Computed values

H-free amorphous silicon oxycarbide with 9 at.% C (Si42C10O64 model), reaction Si-C + HBr → Si-Br + H-C of one molecule with one Si-C bond, for a single site chosen for its low-energy transition state, bond length 1.88 Å, the Si under attack bound to 2 O and 2 C and the departing C to 4 Si, Si–C–Si angles to the bond 87°, 109° and 139° by r²SCAN+rVV10 (remark: the glass is a bond-switching model) -> zero-point energy correction to the pre-reaction complex energy (relative to the free gas and the empty glass) 0.04 eV, ZPE correction to ΔE_rxn (relative to the separated gas molecule and glass) 0.16 eV
beta-Si3N4 (P63/m), Mg on Si's site next to Si on N's site, charge +3, on the N site with 3 Si at 1.73 to 1.74 Å, atom: Si with 3 N at 1.71 to 1.76 Å, 1.7 Å from the defect by r²SCAN ΔSCF (remark: such values missed their lab check; the frozen core may make Si's shifts 10 to 20% too large) -> Si 2p core-level binding energy shift from the defect-free crystal 0.94 eV, initial-state contribution to the Si 2p core-level shift relative to the perfect crystal 1.52 eV, final-state contribution to the Si 2p core-level shift relative to the perfect crystal -0.58 eV
Si–O bond cleavage in SiF3-OSiF3 (a cluster model of SiO2) by HF2⁻ in aqueous solution, 3 added explicit waters, c(etchant) = 1 mol/L, along the associative path by ωB97M-V/C-PCM//B3LYP-D4 (remark: this method missed its lab check) -> free-energy difference at 25 °C (first intermediate, an adduct, minus separated reactants) -37.1 kJ/mol, free energy of the second transition state (Si–F bond formation and hydrogen transfer) with respect to the isolated reactants at 25 °C -25.2 kJ/mol, ΔG of the second intermediate vs. separated reactants (adduct, 25 °C) -42.9 kJ/mol, G_rel of the 3rd TS (Si–O bond scission with H transfer, T = 25 °C, zero at isolated reactants) -39.7 kJ/mol, product-complex free energy at 25 °C, referenced to the free reactants -63.5 kJ/mol
alpha-quartz silicon dioxide (P3221), sulfur on the oxygen site adjacent to boron on the silicon site, charge +2, spin 1/2, about C1 symmetry, nucleus: O with 1 B at 1.33 Å and 1 Si at 1.65 Å, 2.96 Å from the atom with the most spin by DFT-HSE06 -> isotropic ¹⁷O HFCC -8.01 MHz, electron–nuclear dipolar coupling constant T for ¹⁷O (A∥ = A_iso + 2T) -2.89 MHz, e²qQ/h for ¹⁷O -6.15 MHz, η_EFG 0.52, net unpaired spin inside the atomic Voronoi polyhedron 0.022 electrons, spin-up minus spin-down s occupation in the atom's PAW sphere 0.001 electrons
Al-terminated NiAl(100) slab carrying adsorbed Al(N(CH3)2)F2 by rev-vdW-DF2 -> change in zero-point energy upon adsorption 0.02 eV, adsorbate-induced work function change, one adsorbate per 1.0 nm² 0.11 eV, wavenumber of the stiffest harmonic adsorbate mode 2985 cm-1
clean (11-20) face of InN, reaction Ga(C2H5)3(g) → Ga(C2H5)2* + C2H5* (dissociative adsorption; Ga(C2H5)2 goes to the N atom and C2H5 to the In atom) at two bonded surface atoms (bare In and bare N), slab model with a 1.40 nm² lateral cell by r²SCAN+rVV10 -> r(Ga-N), bond formed, in the product geometry 1.88 Å, r(C-In), bond formed, in the product geometry 2.18 Å
an O vacancy with added S near the interface of amorphous HfO2 on amorphous InGaZn4O7, 0.6 Å into the amorphous InGaZn4O7 from interface 1 by HISS (remark: one site in one model; a nearby site is lower; a lower state of another sort isn't counted; includes a wider rearrangement of the stack; a lower structure may be missing; the passivant doesn't stay bonded at the defect; an unsure charge correction; not checked against measurements) -> passivation energy E_pass (orthorhombic S8 reference, negative = exothermic) at midgap Fermi level of amorphous InGaZn4O7 -2.99 eV, E_pass for H2S passivation with H2 evolution, negative if exothermic, E_F = midgap of amorphous InGaZn4O7 -2.49 eV
Hf atom dissolved interstitially in amorphous W4N, relaxed from the largest voids, site-averaged by DFT-r2SCAN (remark: not checked against measurements; a learned potential made the glass; the glass settled further at some sites) -> E_sol vs. bulk Hf -0.14 eV
hydroxylated m-ZrO2(-111) with 4.5 bridging OH groups per nm², reaction O-H* + TaCl5 → O-TaCl4* + HCl (first ligand exchange), slab model with a 1.33 nm² lateral cell by HSE06-D3(BJ)//r²SCAN+rVV10 (remark: not checked against measurements) -> reaction energy from separated reactants to separated products -2.95 eV, reaction energy from separated reactants to separated products, best site found -3.02 eV
amorphous Ga-Zn-O with Ga:Zn = 1:5, Zn atom (bonded to 4 O at 1.94 to 2.07 Å), melt-quench model no. 3, without defects by LAK on r²SCAN geometries (remark: such values missed their lab check; a learned potential made the glass) -> ⁶⁷Zn NQCC (C_Q) 34.0 MHz
Bi at the Σ11 (332)[1-10] symmetric tilt grain boundary in bcc Mo, substituting for Mo 1.9 Å from the boundary plane, one solute atom per 0.93 nm² by DFT-r2SCAN (remark: this method missed its lab check) -> energy change on moving the solute from a substitutional site in bulk Mo to the segregation site -0.55 eV
magnesia, nitrogen on the oxygen site adjacent to boron on the magnesium site, charge -1, spin 1/2, about Cs symmetry, nucleus: O with 6 Mg at 2.02 to 2.12 Å, 4.02 Å from the atom with the most spin by PBEsol on HSE06 geometries (remark: this charge is never the stable one) -> isotropic ¹⁷O HFCC -14.1 MHz, electron–nuclear dipolar coupling constant T for ¹⁷O (A∥ = A_iso + 2T) -0.49 MHz, e²qQ/h for ¹⁷O 0.33 MHz, net unpaired spin inside the atomic Voronoi polyhedron 0.005 electrons
Al diffusion along the Σ3(112)[1-10] symmetric tilt GB in fcc Ir by DFT-r2SCAN (remark: this method missed its lab check) -> activation energy for diffusion along [1-10] (including any defect formation energy) 2.99 eV, activation energy for diffusion along [11-1] (including any defect formation energy) 3.25 eV
TiTaN2 (titanium tantalum nitride) (I41/amd), manganese on the nitrogen site, alloy with ordered site occupancies by optB86b-vdW on r²SCAN geometries (remark: not checked against measurements) -> dissolution energy of Mn with bulk Mn and N2 as reference states 6.21 eV
amorphous In-Ga-O with In:Ga = 2:1, Ga atom (with a share of the trapped electrons; neighbours O at 1.88, 1.94 and 1.95 Å; nearest metal In at 2.73 Å; 1.62 Å from the defect) at an O vacancy holding one H (charge -1; as H on metal; the missing O was bonded to 2 In and 1 Ga; nearest metals Ga at 1.6 Å, In at 1.9 Å, In at 2.4 Å, In at 3.1 Å and Ga at 3.1 Å) by HSE06 ΔSCF on r²SCAN geometries (remark: not checked against measurements; a learned potential made the glass; metals trap two of the electrons, and in HSE06 such forms are almost never as stable as charge +1; without the cell's charged background, about 0.2 eV higher per unit of positive charge) -> Ga 2p chemical shift in binding energy, referenced to the average of all Ga sites in the defect-free film -0.53 eV
polar orthorhombic (Pca21) Hf0.5Zr0.5O2, (101) film at -3% biaxial strain, one quasi-random Hf16Zr16O64 cell, uniform polarization reversal with the polar and spacer layers swapping roles by DFT-PBEsol (remark: not checked against measurements; probably an upper bound) -> barrier height for polarization switching 21.6 meV per formula unit
amorphous 1:1:2 indium-gallium-zinc oxide, Ga atom (bonded to 4 O; 2.55 Å from the defect) at interstitial H (charge -1; as H on metal; nearest metals Zn at 1.6 Å, In at 1.9 Å, Ga at 2.5 Å, Ga at 3.0 Å and Ga at 3.4 Å) by LAK on r²SCAN geometries (remark: such values missed their lab check; a learned potential made the glass; usually not the lowest form at this charge; includes a lasting rearrangement of the glass) -> ⁷¹Ga quadrupolar coupling constant C_Q -13.3 MHz
the gas-phase dissociative ionization e⁻ + MnCp(CO)2(PH3) → MnCp(CO)(PH3) + CO⁺ + 2 e⁻ by B2GP-PLYP-D3(BJ)//ωB97X-D3(BJ) (remark: not checked against measurements; the double hybrid and the other functionals disagree; a ground state's spin is unsure; spin-contaminated) -> thermodynamic threshold energy at 0 K 17.66 eV
reaction Rh(hfac)(CO)2* → Rh(CO)2* + hfac* on Rh(111) precovered with 4.5 C2H5 per nm², 1.57 nm² cell, hfac: hexafluoroacetylacetonate by harmonic transition-state theory on optB88-vdW//rev-vdW-DF2 (remark: the same calculation in rev-vdW-DF2 missed its lab check on clean surfaces' barriers; may be too fast, as any rise to the separated fragments isn't counted) -> log10 of the forward rate constant in s⁻¹ at 200 °C -9.8, log10 of the forward rate constant in s⁻¹ at 300 °C -6.0, log10 of the forward rate constant in s⁻¹ at 400 °C -3.4, decadic logarithm of the reactive sticking coefficient at 300 °C in the absence of blocking by the layer -4.4
Mn substituting for Cu at the coincidence interface of Al-terminated θ-CuAl2(001) with two sheets of graphene, preferred site, 1 solute/1.08 nm², 3:20 surface cells, twisted by 15°, graphene strained by 3.5% and -0.4% in plane by r²SCAN+rVV10 (remark: an idealized interface, with no sites tried inside the graphene) -> solute-to-nearest-Al distance for the Mn solute 2.49 Å, solute-to-nearest-Cu distance for the Mn solute 2.50 Å, Bader charge on the Mn solute atom -2.04 e, Hirshfeld-projected local moment on the Mn impurity atom 2.74 μ_B, Mn solute Voronoi volume 14.0 Å³
gaseous BH2(NH3), name: amminedihydridoboron by binary-encounter-Bethe (BEB) theory on G0W0 levels//ωB97X-D3(BJ) (remark: not checked against measurements) -> electron-impact TICS at 50 eV 6.94 Å², electron-impact TICS at 70 eV 7.02 Å², electron-impact TICS at 100 eV 6.59 Å², electron-impact TICS at 200 eV 5.00 Å², electron-impact TICS at 500 eV 2.85 Å², electron-impact TICS at 1000 eV 1.71 Å²
α-germanium monoselenide (Pnma), tellurium on the selenium site by DD-RSH-CAM -> distance between Te and its nearest neighbor Ge in the 0 charge state 2.72 Å, displacement of Te from the lattice site in charge state 0 0.11 Å
LiF bulk phase (Fm-3m), etch reaction LiF(s) + NH3(g) → Li(NH2)(g) + HF(g) by ωB97M-V//r²SCAN+rVV10 (remark: only r2SCAN+rVV10 has a lab check's verdict) -> ΔE_rxn per atom removed (overall reaction) 4.55 eV
bare (-111) surface of monoclinic HfO2, surface Hf atom (bonded to 6 O, and to Cl of the adsorbate; 1.3 Å below the adsorbate-free surface's top heavy atom; one of 2 alike) beside reacted SiH3Cl (split into SiH3 (on O) and Cl (on Hf)), surface coverage 0.76 nm⁻² by PBEsol ΔSCF on r²SCAN+rVV10 geometries (remark: its lab check passed, but had no case like this; its calibration, in a metal, may not carry over; other products may be lower; less sure for a transition metal in a compound) -> binding energy E_b of the hafnium 4f7/2 level with respect to the vacuum level of the surface without adsorbates (calibrated to one measured line) 21.38 eV
Pca2_1 Hf0.5Zr0.5O2(111) ferroelectric capacitor with Ir(111) electrodes under short-circuit boundary conditions, 6 cation planes thick, ordered alloy, fcc Ir strained to fit the film, abrupt single-domain model, polarization counted from cubic fluorite, polarized from bottom to top, with one O vacancy just under cation plane 3 from the bottom (by its place in the cubic fluorite), on a site that is threefold in the bulk, one per 45 Å², neutral cell by r²SCAN+rVV10 (remark: not checked against measurements; includes a local reversal of the film's polarization) -> uncorrected vacancy formation energy referenced to O2 at 0 K 5.96 eV
amorphous In-Zn-O with In:Zn = 1:5, Zn atom (bonded to 4 O; 3.70 Å from the defect) at an O vacancy (charge +2; the missing O was bonded to 2 In and 2 Zn; nearest metals Zn at 2.0 Å, In at 2.4 Å, Zn at 2.6 Å, In at 2.9 Å and Zn at 3.3 Å) by DFT-r2SCAN (remark: not checked against measurements; a learned potential made the glass; without the cell's charged background, about 0.2 eV higher per unit of positive charge; with the core hole its sign may differ) -> initial-state Zn 1s binding energy relative to the average for zinc in the defect-free film 0.10 eV, ΔE_B(Zn 1s, initial state) with respect to the same site in the defect-free cell -0.09 eV
titanium disilicide (Fddd), Co randomly substituted for Ti, 11.9 defects per 100 lattice sites, i.e. 36% of the Ti sublattice by r²SCAN on PBEsol geometries -> estimated relative weight of Ti states in the Fermi-level PDOS 45 %, estimated relative weight of Si states in the Fermi-level PDOS 18 %, estimated relative weight of Co states in the Fermi-level PDOS 37 %
bare TiN(100) surface, one impact of a neutral 5 eV H atom, impinging along the normal, 0.1 Å from the highest Ti atom, its line 0.10 Å from an Ti 0.2 Å down and 0.10 Å from an N 2.2 Å down, 0 K slab, depth counted downward from the host's highest atom, negative above it by r²SCAN molecular dynamics (remark: one trajectory, not a mean; leaves out the loss to the electrons, which may be larger) -> kinetic energy of the impinging particle at a simulation time of 0.3 fs 5.68 eV, kinetic energy of the impinging particle at a simulation time of 2.1 fs 6.40 eV, kinetic energy of the impinging particle at a simulation time of 3.9 fs 6.45 eV, kinetic energy of the impinging particle at a simulation time of 6.1 fs 0.11 eV, kinetic energy of the impinging particle at a simulation time of 7.1 fs 2.41 eV, kinetic energy of the impinging particle at a simulation time of 9.2 fs 6.44 eV
zinc-blende GaP (F-43m), Ga on P's site, charge +1, spin 3/2, about Td symmetry by DD-PBE0 on HSE06 geometries (remark: the ground state is unsure) -> total spin population on the Ga atoms 1.95 electrons, total spin population on the P atoms 1.05 electrons
Si(100)-(2×1) with one NH2 and one H coadsorbed on each dimer in a non-alternating arrangement along the row, surface Si atom (bonded to N and 2 Si, and to N of the adsorbate; 1.2 Å below the adsorbate-free surface's top heavy atom) beside reacted NF3 (split into N (on Si) and 3 × F (on Si)), surface coverage 0.85 nm⁻² by r²SCAN+rVV10 (remark: other products may be lower) -> Si-N bond distance 1.71 Å, minimum bond distance r_min(Si–Si) 2.40 Å, length of the longest silicon–silicon bond 2.42 Å, d(Si–N_ads) 1.76 Å
the transition state of the gas-phase ligand exchange SiH3Br + AlH3 → SiH4 + AlH2Br, singlet path by ωB97X-D3(BJ) -> bond-breaking Si···Br distance 2.52 Å, breaking-bond Si-Br MBO 0.62, bond-breaking Al···H distance 1.67 Å, breaking-bond Al-H MBO 0.46, distance between the Si and H atoms of the bond being made 1.71 Å, Mayer bond order between the bond-forming Si and H atoms 0.46
reaction Ni(iPr-dad)2* → Ni(CH3CH(CH3)NCHCHNC(CH3)CH3)(iPr-dad)* + H* on Ni/Si-terminated NiSi(111) precovered with 3.9 CH3 per nm², 1.54 nm² cell, iPr-dad: 1,4-diisopropyl-1,4-diazabutadiene by r²SCAN+rVV10//rev-vdW-DF2 (remark: the same calculation in rev-vdW-DF2 missed its lab check on clean surfaces' barriers; it binds differently on the clean surface) -> transition-state energy relative to that on the clean surface, both referenced to the gas phase 1.13 eV